Simulation summary

[r2SCAN] Ag₆Zn₇ (space group R3̄m, No. 166): real permittivity ε′ at 633 nm = -16, ε_2 at 633 nm = 27